Within r²SCAN, AlGa2V6 (P-1, No. 2) is found to have a C11 of 285 GPa, a C12 of 110 GPa, a C13 of 105 GPa, a C22 of 267 GPa, a C23 of 121 GPa and a C33 of 302 GPa. YbCN2 (Pnma, No. 62) was studied in r²SCAN, where its magnetic moment per atom equals 0.0 Bohr magnetons per atom. Rh3PdZn4 (I4/mmm) was studied in r²SCAN, where its cell volume per atom equals 13 Å3/atom. CrSr2O4 (P2_1/m, No. 11) was studied in r²SCAN+U shifted to the HSE06 gap, where its long-wavelength refractive index equals 1.89, its high-frequency relative permittivity equals 3.57, its n(589 nm) equals 1.93, its Δn(λ → ∞) equals 0.115, its birefringence at 589 nm equals 0.137 and its Abbe number (νd) equals 26.